DFT results

DFT (r2SCAN) run on La6Hf2Sc in Immm finished: mean distance from Hf to its 12 nearest neighbours = 3.499 Å